At the r²SCAN level, CoPd (space group P4/nmm, no. 129) shows an E_form of 0.01 eV per atom.